PBEsol + Boltzmann transport with a constant mean free path predicts that YPtGe2 (Immm) (r2SCAN structure, axes a < b < c) (remark: the same calculation in r2SCAN missed its lab check; so anisotropic that a polycrystal's value can lie far from the mean) has an ordinary Hall coefficient R0 at 295 K in a weak field parallel to a (negative for electron-like carriers) of 0.698 ×10⁻¹⁰ m³/C, a 295 K ordinary Hall coeff. (low field, B along b, − for electrons, + for holes) of 1.80 ×10⁻¹⁰ m³/C, an ordinary Hall resistivity per unit field ρH/B at 295 K for weak B along c (negative for electron-like conduction) of 6.42 ×10⁻¹⁰ m³/C and a 295 K ordinary Hall coeff. (low field, avg. over directions, − for electrons, + for holes) of 2.97 ×10⁻¹⁰ m³/C.
LAK + Boltzmann transport with a constant relaxation time predicts that monoclinic Ta4Pd3Te16 (C2/m, No. 12) (r2SCAN structure, axes b < c < a) (remark: the same calculation in r2SCAN missed its lab check on Hall coefficients for a constant mean free path; without dispersion, so weakly bound layers or chains may lie too far apart; the mean Hall coefficient's sign depends on the scattering that is assumed; may not be converged; so anisotropic that a polycrystal's value can lie far from the mean) has a 295 K ordinary Hall coeff. (low field, avg. over directions, − for electrons, + for holes) of -1.71 ×10⁻¹⁰ m³/C.
HSE06 + Boltzmann transport with a constant mean free path gives tetragonal CaCu9Cd2 (P4/mbm, No. 127) (r2SCAN structure) (remark: the same calculation in r2SCAN missed its lab check) an ordinary Hall coefficient R0 at 295 K in a weak field parallel to a (negative for electron-like carriers) of -0.842 ×10⁻¹⁰ m³/C, an ordinary Hall resistivity per unit field ρH/B at 295 K for weak B along c (negative for electron-like conduction) of -2.05 ×10⁻¹⁰ m³/C and a 295 K ordinary Hall coeff. (low field, avg. over directions, − for electrons, + for holes) of -1.25 ×10⁻¹⁰ m³/C.
r2SCAN + Boltzmann transport with a constant relaxation time predicts that monoclinic VP2 (C2/m, No. 12) (r2SCAN structure, axes b < c < a) (remark: this method missed its lab check on Hall coefficients for a constant mean free path; a component's sign depends on the scattering that is assumed) has a 295 K ordinary Hall coeff. (low field, avg. over directions, − for electrons, + for holes) of -52.7 ×10⁻¹⁰ m³/C.